When Ge(Si) in La4Si2Sb [I-42d, No. 122] (1 in 8) is calculated with GGA-PBEsol, the substitutional energy is -0.41 eV.